{"formula": "NiAl", "sg": "Pm-3m", "case": "kink in the step along [1-11] on the (110) surface, unreconstructed, from the vicinal (6 5 -2) and (10 7 -2) surfaces with kinks 8.3 and 11.6 Å apart and terraces 7.7 and 8.5 Å wide, mean of its four sorts of kink", "xc": "r2SCAN+rVV10 on rescaled PBEsol geometries", "remark": "this method missed its lab check; not converged with the slab's thickness or the k-mesh; negative in at least one functional, perhaps from numerical error or the kinks' interaction", "kink creation energy [meV]": 308}